DFT results

Formula, System, Theory, Remark, Result
a-InGaZnO4 (cooling rate 3 K/ps), "In atom (bonded to 5 O; to 6 O without the defect; 2.32 Å from the defect) at an O vacancy holding one H (charge +1; as H on metal; the missing O was bonded to 3 In; nearest metals In at 1.9 Å, In at 2.2 Å, In at 2.3 Å, Ga at 2.9 Å and Ga at 3.5 Å)", r2SCAN, "such values missed their lab check, which had only other elements; a learned potential made the glass", ¹¹⁵In nuclear quadrupole coupling constant (C_Q) 195 MHz; EFG tensor asymmetry 0.34
a-In2O3, "In atom (bonded to 5 O at 2.04 to 2.36 Å), defect-free, quenched sample 1", r2SCAN, "such values missed their lab check, which had only other elements; a learned potential made the glass", ¹¹⁵In nuclear quadrupole coupling constant (C_Q) -284 MHz; EFG tensor asymmetry 0.06
a-InZnO (In:Zn = 2:1), "In atom (bonded to 5 O at 2.13 to 2.20 Å), defect-free, quenched sample 1", r2SCAN with semicore states, "such values missed their lab check, which had only other elements; a learned potential made the glass", ¹¹⁵In nuclear quadrupole coupling constant (C_Q) 302 MHz
amorphous In-Ga-Zn-O (In:Ga:Zn = 10:1:1), "In atom (bonded to 6 O; to 5 O without the defect; 2.97 Å from the defect) at interstitial H (charge -1; as a hydroxyl; nearest metals Ga at 2.4 Å, In at 2.8 Å, In at 3.0 Å, In at 3.1 Å and In at 3.1 Å)", HSE06 on r2SCAN geometries, "such values missed their lab check, which had only other elements; a learned potential made the glass; metals trap two of the electrons, and in HSE06 such forms are almost never as stable as charge +1; includes a lasting rearrangement of the glass", ¹¹⁵In nuclear quadrupole coupling constant (C_Q) 178 MHz
amorphous In-Ga-Zn oxide (In:Ga:Zn = 5:1:6), "In atom (bonded to 5 O; 3.95 Å from the defect) at interstitial H (charge +1; as a hydroxyl; nearest metals Zn at 2.4 Å, Zn at 2.4 Å, In at 2.5 Å, Zn at 2.8 Å and In at 2.9 Å)", LAK on r2SCAN geometries, "such values missed their lab check, which had only other elements; a learned potential made the glass", ¹¹⁵In nuclear quadrupole coupling constant (C_Q) 191 MHz
amorphous In-Ga-Zn-O (In:Ga:Zn = 2:2:1), "In atom (bonded to 5 O and 1 H; to 6 O without the defect; 2.00 Å from the defect) at interstitial H (charge -1; as H on metal; nearest metals In at 1.9 Å, In at 2.0 Å, Ga at 2.6 Å, Ga at 3.1 Å and In at 3.1 Å)", LAK on r2SCAN geometries, "such values missed their lab check, which had only other elements; a learned potential made the glass; usually not the lowest form at this charge", ¹¹⁵In nuclear quadrupole coupling constant (C_Q) -194 MHz
amorphous In-Ga-Zn-O (In:Ga:Zn = 2:1:1), "In atom (bonded to 5 O; to 6 O without the defect; 3.52 Å from the defect) at an O vacancy holding one H (charge +1; as H on metal; the missing O was bonded to 1 In and 2 Ga; nearest metals In at 1.9 Å, Ga at 2.4 Å, Ga at 2.7 Å, Zn at 3.2 Å and Zn at 3.3 Å)", r2SCAN, "such values missed their lab check, which had only other elements; a learned potential made the glass", ¹¹⁵In nuclear quadrupole coupling constant (C_Q) -203 MHz; EFG tensor asymmetry 0.59
amorphous In-Ga-Zn oxide (In:Ga:Zn = 3:1:1), "In atom (bonded to 5 O at 2.12 to 2.26 Å), defect-free, quenched sample 3", r2SCAN, "such values missed their lab check, which had only other elements; a learned potential made the glass", ¹¹⁵In nuclear quadrupole coupling constant (C_Q) 163 MHz; EFG tensor asymmetry 0.74
amorphous In-Ga-Zn oxide (In:Ga:Zn = 5:1:3), "In atom (bonded to 5 O; to 6 O without the defect; 3.37 Å from the defect) at an O vacancy holding two H (charge +2; as one H on metal and a hydroxyl; the missing O was bonded to 2 In and 1 Zn; nearest metals In at 2.0 Å, In at 2.1 Å, Zn at 2.3 Å, In at 3.2 Å and Zn at 3.3 Å)", HSE06 on r2SCAN geometries, "such values missed their lab check, which had only other elements; a learned potential made the glass", ¹¹⁵In nuclear quadrupole coupling constant (C_Q) 152 MHz
amorphous In-Ga-Zn oxide (In:Ga:Zn = 2:1:2), "In atom (bonded to 5 O; 2.65 Å from the defect) at an O vacancy holding two H (charge +2; as one H on metal and a hydroxyl; the missing O was bonded to 3 In and 1 Ga; nearest metals Ga at 1.8 Å, In at 2.3 Å, In at 2.5 Å, In at 2.5 Å and Ga at 3.6 Å)", HSE06 on r2SCAN geometries, "such values missed their lab check, which had only other elements; a learned potential made the glass", ¹¹⁵In nuclear quadrupole coupling constant (C_Q) 315 MHz
a-InGaO (In:Ga = 2:1), "In atom (bonded to 6 O at 2.02 to 2.62 Å), defect-free, quenched sample 2", r2SCAN with semicore states, "such values missed their lab check, which had only other elements; a learned potential made the glass", ¹¹⁵In nuclear quadrupole coupling constant (C_Q) 275 MHz
amorphous In-Ga-Zn-O (In:Ga:Zn = 4:2:3), "In atom (bonded to 5 O; 3.58 Å from the defect) at an O vacancy (charge +2; the missing O was bonded to 1 Ga and 2 Zn; nearest metals Zn at 2.0 Å, Ga at 2.1 Å, Zn at 2.3 Å, In at 3.5 Å and Ga at 3.6 Å)", LAK on r2SCAN geometries, "such values missed their lab check, which had only other elements; a learned potential made the glass", ¹¹⁵In nuclear quadrupole coupling constant (C_Q) 235 MHz
amorphous In-Ga-Zn oxide (In:Ga:Zn = 4:1:1), "In atom (bonded to 6 O at 2.06 to 2.41 Å), defect-free, quenched sample 1", LAK on r2SCAN geometries, "such values missed their lab check, which had only other elements; a learned potential made the glass", ¹¹⁵In nuclear quadrupole coupling constant (C_Q) 315 MHz
amorphous In-Ga-Zn-O (In:Ga:Zn = 2:1:3), "In atom (bonded to 6 O; to 5 O without the defect; 2.90 Å from the defect) at interstitial H (charge +1; as a hydroxyl; nearest metals Zn at 2.3 Å, Zn at 2.4 Å, Ga at 2.5 Å, In at 2.9 Å and In at 2.9 Å)", HSE06 on r2SCAN geometries, "such values missed their lab check, which had only other elements; a learned potential made the glass", ¹¹⁵In nuclear quadrupole coupling constant (C_Q) -431 MHz
a-InZnO (In:Zn = 1:1), "In atom (bonded to 5 O at 2.08 to 2.33 Å), defect-free, quenched sample 3", r2SCAN with semicore states, "such values missed their lab check, which had only other elements; a learned potential made the glass; the sign means little, as η is near 1", ¹¹⁵In nuclear quadrupole coupling constant (C_Q) -303 MHz
a-InGaO (In:Ga = 1:1), "In atom (bonded to 5 O and 1 H; to 6 O without the defect; 2.13 Å from the defect) at an O vacancy holding one H (charge +1; as H on metal; the missing O was bonded to 1 In and 2 Ga; nearest metals Ga at 1.8 Å, Ga at 2.2 Å, In at 2.5 Å, Ga at 2.8 Å and In at 3.6 Å)", LAK on r2SCAN geometries, "such values missed their lab check, which had only other elements; a learned potential made the glass", ¹¹⁵In nuclear quadrupole coupling constant (C_Q) 244 MHz
amorphous In-Ga-Zn-O (In:Ga:Zn = 3:1:2), "In atom (with a share of the trapped electrons; neighbours O at 2.24, 2.24, 2.26, 2.26 and 2.30 Å; nearest metal In at 3.07 Å; 1.87 Å from the defect) at an O vacancy (charge 0; the missing O was bonded to 3 In; nearest metals In at 1.3 Å, In at 1.9 Å, In at 2.6 Å, In at 3.6 Å and Zn at 3.8 Å)", HSE06 on r2SCAN geometries, "such values missed their lab check, which had only other elements; a learned potential made the glass", ¹¹⁵In nuclear quadrupole coupling constant (C_Q) -125 MHz; EFG tensor asymmetry 0.23
a-InZnO (In:Zn = 1:2), "In atom (bonded to 6 O at 2.10 to 2.26 Å), defect-free, quenched sample 1", LAK on r2SCAN geometries, "such values missed their lab check, which had only other elements; a learned potential made the glass", ¹¹⁵In nuclear quadrupole coupling constant (C_Q) -149 MHz